Computed values

Cl solute in Ni at 400 K / DFT (r2SCAN) / GB segregation free energy -1.27 eV / E_seg,min -1.48 eV / lattice volume expansion per solute atom 6.05 Å^3
Si solute in Cu at 450 K / DFT (r2SCAN) / GB segregation free energy -0.427 eV / E_seg,min -0.515 eV / lattice volume expansion per solute atom 0.768 Å^3
In solute in Cu at 600 K / DFT (r2SCAN) / GB segregation free energy -0.570 eV / E_seg,min -0.925 eV / lattice volume expansion per solute atom 9.81 Å^3
Mo in Cu at 800 K / DFT (r2SCAN) / GB segregation free energy -0.427 eV / E_seg,min -0.563 eV / lattice volume expansion per solute atom 5.63 Å^3
Ag solute in Cu at 800 K / DFT (r2SCAN) / GB segregation free energy -0.351 eV / E_seg,min -0.613 eV / lattice volume expansion per solute atom 6.21 Å^3
Ca in Ag at 550 K / DFT (r2SCAN) / GB segregation free energy -0.487 eV / E_seg,min -0.700 eV / lattice volume expansion per solute atom 10.4 Å^3
Ta solute in Ni at 600 K / DFT (r2SCAN) / GB segregation free energy -0.529 eV / E_seg,min -0.629 eV / lattice volume expansion per solute atom 6.73 Å^3